DFT results

[transition-state theory on rev-vdW-DF2//r²SCAN+rVV10] bare TiN(100) slab, tricarbonyl(trimethylenemethane)ruthenium adsorbed on a full inhibitor layer of ethanol (bound by EtOH → C2H5O* + ½ H2; 6.7 per nm²), less one molecule per cell,, cell footprint 1.78 nm², gas pressure set to 10 Pa (remark: not checked against measurements; with estimated vibrations): log10 of the equilibrium fractional coverage by the intact molecule, ignoring reactions (250 °C) = -9.7
[transition-state theory on HSE06-D3(BJ)//r²SCAN+rVV10] methylated amorphous SiO2 with 2.8 × 10¹⁴ Si-CH3/cm² and 1.4 × 10¹⁴ OH/cm² (SiOCH model), bis(ethylcyclopentadienyl)ruthenium adsorbed on a full inhibitor layer of hexamethyldisilazane (bound by SiMe3(NHSiMe3) + H* → SiC3H9* + SiC3H11N; 0.7 per nm²), cell footprint 1.45 nm², gas pressure set to 10 Pa (remark: not checked against measurements; one patch of a glass that a learned potential made; the slab may have a lower form; with estimated vibrations): log10 of the equilibrium fractional coverage by the intact molecule, ignoring reactions (250 °C) = -7.1
[transition-state theory on HSE06-D3(BJ)//r²SCAN+rVV10] a-TiO2 with an OH site density of 4.1 sites/nm², tricarbonyl(trimethylenemethane)ruthenium adsorbed on a full inhibitor layer of 3-hexyne (bound by hexyne + H* → C6H11*; 2.7 per nm²), cell footprint 1.46 nm², gas pressure set to 10 Pa (remark: not checked against measurements; one patch of a glass that a learned potential made; with estimated vibrations): log10 of the equilibrium fractional coverage by the intact molecule, ignoring reactions (250 °C) = -9.6
[transition-state theory on optB88-vdW//r²SCAN+rVV10] a-HfO2 with an OH site density of 6.7 sites/nm², (cyclopentadienyl)tris(dimethylamido)hafnium adsorbed on a full inhibitor layer of methanethiol (bound by MeSH + OH* → CH3S* + H2O; 3.3 per nm²), less one molecule per cell,, cell footprint 1.19 nm², gas pressure set to 10 Pa (remark: not checked against measurements; one patch of a glass that a learned potential made; with estimated vibrations): log10 of the equilibrium fractional coverage by the intact molecule, ignoring reactions (250 °C) = -2.2
[transition-state theory on rev-vdW-DF2//r²SCAN+rVV10] clean C54-TiSi2(001), tricarbonyl(trimethylenemethane)ruthenium adsorbed on a full inhibitor layer of bis(dimethylamino)dimethylsilane (bound by SiMe2(NMe2)2 → SiC4H12N* + C2H6N*; 1.3 per nm²), cell footprint 1.57 nm², gas pressure set to 10 Pa (remark: not checked against measurements; the slab has a lower form; with estimated vibrations): log10 of the equilibrium fractional coverage by the intact molecule, ignoring reactions (250 °C) = -6.8
[transition-state theory on HSE06-D3(BJ)//r²SCAN+rVV10] β-Si3N4(0001) with 6.0 Si-H/nm² and 6.0 NH/nm², Mo(CO)6 adsorbed, cell footprint 1.50 nm², gas pressure set to 10 Pa (remark: not checked against measurements): log10 of the equilibrium fractional coverage by the intact molecule, ignoring reactions (250 °C) = -7.8
[transition-state theory on optB88-vdW//r²SCAN+rVV10] clean Ru(0001) surface, trichloro(propyl)silane adsorbed, cell footprint 1.01 nm², gas pressure set to 10 Pa (remark: not checked against measurements): log10 of the equilibrium fractional coverage by the intact molecule, ignoring reactions (250 °C) = -5.3
[transition-state theory on rev-vdW-DF2//r²SCAN+rVV10] a-Al2O3 with an OH site density of 7.2 sites/nm², C6H6 adsorbed, cell footprint 1.11 nm², gas pressure set to 10 Pa (remark: not checked against measurements; includes a surface proton's move; one patch of a glass that a learned potential made; the slab has a lower form): log10 of the equilibrium fractional coverage by the intact molecule, ignoring reactions (250 °C) = -6.4